DFT results

Mn2 Nb1 Ta3 (P4/mmm); r2SCAN; ω$_p$ 5.08 eV; square root of the mean-square Fermi velocity 5.81 ×10⁵ m/s; resistivity–mean free path product (ρλ) 11.5 ×10⁻¹⁶ Ω m²; plasma frequency along the direction where it is lowest 3.52 eV; ω$_p$,max 5.71 eV; resistivity × MFP along the best axis 9.13 ×10⁻¹⁶ Ω m²
S1 Se4 Y5 (I4/mmm); r2SCAN; ω$_p$ 5.07 eV; square root of the mean-square Fermi velocity 6.91 ×10⁵ m/s; resistivity–mean free path product (ρλ) 14.2 ×10⁻¹⁶ Ω m²; plasma frequency along the direction where it is lowest 3.35 eV; ω$_p$,max 5.74 eV; resistivity × MFP along the best axis 11.4 ×10⁻¹⁶ Ω m²
Hg4 I1 (C2/m); r2SCAN+rVV10; ω$_p$ 3.34 eV; square root of the mean-square Fermi velocity 7.63 ×10⁵ m/s; resistivity–mean free path product (ρλ) 35.8 ×10⁻¹⁶ Ω m²; plasma frequency along the direction where it is lowest 2.51 eV; ω$_p$,max 4.29 eV; resistivity × MFP along the best axis 23.0 ×10⁻¹⁶ Ω m²
EuS (Pm-3m); r2SCAN; ω$_p$ 1.17 eV; square root of the mean-square Fermi velocity 2.28 ×10⁵ m/s; resistivity–mean free path product (ρλ) 92.4 ×10⁻¹⁶ Ω m²; current spin polarization 100 %
Ge2 La1 Ru1 Si1 (I4mm); r2SCAN; ω$_p$ 4.24 eV; square root of the mean-square Fermi velocity 6.00 ×10⁵ m/s; resistivity–mean free path product (ρλ) 17.5 ×10⁻¹⁶ Ω m²; plasma frequency along the direction where it is lowest 3.75 eV; ω$_p$,max 5.07 eV; resistivity × MFP along the best axis 12.4 ×10⁻¹⁶ Ω m²
Ba3 O9 Pt2 Y1 (P$\bar{3}$m1); r2SCAN; ω$_p$ 1.12 eV; square root of the mean-square Fermi velocity 1.08 ×10⁵ m/s; resistivity–mean free path product (ρλ) 46.1 ×10⁻¹⁶ Ω m²; plasma frequency along the direction where it is lowest 1.02 eV; ω$_p$,max 1.17 eV; resistivity × MFP along the best axis 43.7 ×10⁻¹⁶ Ω m²
C1 Ta4 Te5 (C2/m); r2SCAN; ω$_p$ 2.10 eV; square root of the mean-square Fermi velocity 3.59 ×10⁵ m/s; resistivity–mean free path product (ρλ) 44.4 ×10⁻¹⁶ Ω m²; plasma frequency along the direction where it is lowest 1.59 eV; ω$_p$,max 2.55 eV; resistivity × MFP along the best axis 35.1 ×10⁻¹⁶ Ω m²
B2 Lu3 Ni7 (P6$_3$/mmc); r2SCAN; ω$_p$ 2.94 eV; square root of the mean-square Fermi velocity 2.96 ×10⁵ m/s; resistivity–mean free path product (ρλ) 18.3 ×10⁻¹⁶ Ω m²; plasma frequency along the direction where it is lowest 2.42 eV; ω$_p$,max 3.78 eV; resistivity × MFP along the best axis 12.4 ×10⁻¹⁶ Ω m²
Cu4 Sc3 (I4/mmm); r2SCAN; ω$_p$ 3.46 eV; square root of the mean-square Fermi velocity 4.03 ×10⁵ m/s; resistivity–mean free path product (ρλ) 18.3 ×10⁻¹⁶ Ω m²; plasma frequency along the direction where it is lowest 1.96 eV; ω$_p$,max 4.00 eV; resistivity × MFP along the best axis 14.0 ×10⁻¹⁶ Ω m²
Al1 B2 Ti2 (Cmmm); r2SCAN; ω$_p$ 3.42 eV; square root of the mean-square Fermi velocity 3.98 ×10⁵ m/s; resistivity–mean free path product (ρλ) 17.6 ×10⁻¹⁶ Ω m²; plasma frequency along the direction where it is lowest 2.71 eV; ω$_p$,max 3.74 eV; resistivity × MFP along the best axis 13.1 ×10⁻¹⁶ Ω m²
Ba1 Ge4 Sr2 (Immm); r2SCAN; ω$_p$ 3.36 eV; square root of the mean-square Fermi velocity 5.49 ×10⁵ m/s; resistivity–mean free path product (ρλ) 25.8 ×10⁻¹⁶ Ω m²; plasma frequency along the direction where it is lowest 1.98 eV; ω$_p$,max 5.00 eV; resistivity × MFP along the best axis 12.6 ×10⁻¹⁶ Ω m²
Zr2V2SnSi (P4mm); r2SCAN; ω$_p$ 2.89 eV; square root of the mean-square Fermi velocity 3.56 ×10⁵ m/s; resistivity–mean free path product (ρλ) 21.7 ×10⁻¹⁶ Ω m²; plasma frequency along the direction where it is lowest 1.86 eV; ω$_p$,max 3.29 eV; resistivity × MFP along the best axis 17.1 ×10⁻¹⁶ Ω m²
Bi2 Rh3 S2 (C2/m); r2SCAN; ω$_p$ 2.48 eV; square root of the mean-square Fermi velocity 3.95 ×10⁵ m/s; resistivity–mean free path product (ρλ) 34.4 ×10⁻¹⁶ Ω m²; plasma frequency along the direction where it is lowest 1.83 eV; ω$_p$,max 2.96 eV; resistivity × MFP along the best axis 24.7 ×10⁻¹⁶ Ω m²
Ba2 Ga2 Zn15 (R$\bar{3}$m); r2SCAN; ω$_p$ 3.46 eV; square root of the mean-square Fermi velocity 6.85 ×10⁵ m/s; resistivity–mean free path product (ρλ) 31.0 ×10⁻¹⁶ Ω m²; plasma frequency along the direction where it is lowest 3.28 eV; ω$_p$,max 3.80 eV; resistivity × MFP along the best axis 26.3 ×10⁻¹⁶ Ω m²
Pt2 Ta1 (Cmcm); r2SCAN; ω$_p$ 4.34 eV; square root of the mean-square Fermi velocity 5.74 ×10⁵ m/s; resistivity–mean free path product (ρλ) 15.9 ×10⁻¹⁶ Ω m²; plasma frequency along the direction where it is lowest 3.89 eV; ω$_p$,max 4.66 eV; resistivity × MFP along the best axis 13.9 ×10⁻¹⁶ Ω m²
Mg2 Sr1 (Imma); r2SCAN; ω$_p$ 4.07 eV; square root of the mean-square Fermi velocity 5.63 ×10⁵ m/s; resistivity–mean free path product (ρλ) 17.9 ×10⁻¹⁶ Ω m²; plasma frequency along the direction where it is lowest 3.84 eV; ω$_p$,max 4.47 eV; resistivity × MFP along the best axis 15.5 ×10⁻¹⁶ Ω m²
Ag2 Al1 Ga1 (R3m); r2SCAN; ω$_p$ 7.72 eV; square root of the mean-square Fermi velocity 11.5 ×10⁵ m/s; resistivity–mean free path product (ρλ) 9.96 ×10⁻¹⁶ Ω m²; plasma frequency along the direction where it is lowest 7.19 eV; ω$_p$,max 7.97 eV; resistivity × MFP along the best axis 9.04 ×10⁻¹⁶ Ω m²
Ni1 Ru1 Y2 (Fm$\bar{3}$m); r2SCAN; ω$_p$ 4.07 eV; square root of the mean-square Fermi velocity 5.87 ×10⁵ m/s; resistivity–mean free path product (ρλ) 18.9 ×10⁻¹⁶ Ω m²; current spin polarization 0.0 %
Ca1 La3 Zn4 (P4/mmm); r2SCAN; ω$_p$ 3.38 eV; square root of the mean-square Fermi velocity 4.11 ×10⁵ m/s; resistivity–mean free path product (ρλ) 19.6 ×10⁻¹⁶ Ω m²; plasma frequency along the direction where it is lowest 3.24 eV; ω$_p$,max 3.45 eV; resistivity × MFP along the best axis 19.3 ×10⁻¹⁶ Ω m²
Ga3 Rh1 Y2 (Cm); r2SCAN; ω$_p$ 3.77 eV; square root of the mean-square Fermi velocity 4.26 ×10⁵ m/s; resistivity–mean free path product (ρλ) 16.0 ×10⁻¹⁶ Ω m²; plasma frequency along the direction where it is lowest 3.21 eV; ω$_p$,max 4.55 eV; resistivity × MFP along the best axis 12.1 ×10⁻¹⁶ Ω m²
SrIrIn4 (Cmcm); r2SCAN; ω$_p$ 4.30 eV; square root of the mean-square Fermi velocity 6.37 ×10⁵ m/s; resistivity–mean free path product (ρλ) 18.0 ×10⁻¹⁶ Ω m²; plasma frequency along the direction where it is lowest 3.62 eV; ω$_p$,max 5.28 eV; resistivity × MFP along the best axis 11.9 ×10⁻¹⁶ Ω m²
Au3 Yb7 (P6$_3$mc); r2SCAN; ω$_p$ 1.74 eV; square root of the mean-square Fermi velocity 1.96 ×10⁵ m/s; resistivity–mean free path product (ρλ) 34.0 ×10⁻¹⁶ Ω m²; plasma frequency along the direction where it is lowest 1.65 eV; ω$_p$,max 1.90 eV; resistivity × MFP along the best axis 28.0 ×10⁻¹⁶ Ω m²
Ag2 Cl9 Cs3 Pd1 (P$\bar{3}$m1); r2SCAN+rVV10; ω$_p$ 1.33 eV; square root of the mean-square Fermi velocity 3.07 ×10⁵ m/s; resistivity–mean free path product (ρλ) 88.8 ×10⁻¹⁶ Ω m²; plasma frequency along the direction where it is lowest 1.33 eV; ω$_p$,max 1.35 eV; resistivity × MFP along the best axis 85.4 ×10⁻¹⁶ Ω m²
FeCuSb (P4/nmm); r2SCAN; ω$_p$ 5.09 eV; square root of the mean-square Fermi velocity 6.39 ×10⁵ m/s; resistivity–mean free path product (ρλ) 14.2 ×10⁻¹⁶ Ω m²; plasma frequency along the direction where it is lowest 3.96 eV; ω$_p$,max 5.57 eV; resistivity × MFP along the best axis 11.6 ×10⁻¹⁶ Ω m²